DFT results

Crystal & Space group & Theory & Formation energy per atom [eV atom⁻¹] \\
\hline
Cs2CdPb & Cmcm & AM05 & -0.13 \\
RbSnCl$_3$ & P2$_1$/m & PET-OMAD-S (machine-learned potential) & -1.44 \\